crystal  space group  system  method  volume [Å³/atom]
ordered Mg0.75Zn0.25S0.5Se0.5  P3m1, #156  -  LAK  23.9
Co2PtNi  P4/mmm  -0.8% biaxial strain in the (001) plane  GGA-PBEsol  11.6